DFT results

We ran r²SCAN on the (121) surface of TmVO3 in Pnma and found that its surface energy is 1.51 J/m2.

When AlOF in Pnma, #62 is calculated with r²SCAN, the volume is 10.3 Å³/atom.

We ran r²SCAN on MgCoGa in P4_122, #91 and found that its volume is 14.6 Å³/atom.

When the (100) surface of Mg4Te3Se in Pmn21 is calculated with r²SCAN, the surface energy is 0.38 J/m2.

When MnFe2Ge3 in Cmmm is calculated with r²SCAN, the bulk modulus is 108 GPa.

We ran r²SCAN+rVV10 on zinc-blende BeSe in F-43m and found that its volume is 17.1 Å³/atom.

When Mn5Ga6 in C2/m, #12 is calculated with r²SCAN, the density is 6.96 g/cm³, the energy above competing phases is 40 meV/atom, the cohesive energy is 3.20 eV/atom and the states at Fermi level is 0.47 per eV per atom.

When GeS2 (amorphous) is measured, the shear modulus is 8.9 GPa and the Young's modulus is 20 GPa. When CdI2-type GeS2 is calculated with r²SCAN+rVV10, the shear modulus is 28 GPa and the Young's modulus is 68 GPa.

We ran r²SCAN+rVV10 on PdSe in P4_2/m, #84 and found that its net magnetic moment is 0.00 μB/atom.

When OsSbS in P2_1/c, #14 is calculated with r²SCAN+rVV10, the volume is 18.5 Å³/atom.

We ran r²SCAN on Fe5Ga in Cmmm, #65 and found that its net magnetic moment is 2.19 μB/atom.

We ran r²SCAN+U fit to orders, Monte Carlo on Na2CrF4 in P21/c and found that its Curie temperature by the fit to orders is 8.0 K.

When the (11-21) surface of Ba5Pt2O9 in P321, #150 is calculated with r²SCAN (remark: may be polar), the surface energy is 0.99 J/m2.

We ran r²SCAN+U+rVV10 on Ba2Cu2O5 in Pna2_1, #33 and found that its shear modulus is 19 GPa and its Young's modulus is 49 GPa.

When MgHf2N3 in Pnma, #62 is calculated with r²SCAN, the shear modulus is 183.4 GPa and the Young's modulus is 440 GPa.

When Cu2CdSnTeSe3 in Cm, #8 is calculated with r²SCAN+rVV10, the density is 5.88 g/cm³, the energy above competing phases is 21 meV/atom, the cohesive energy is 3.34 eV/atom and the states at Fermi level is 0.00 per eV per atom.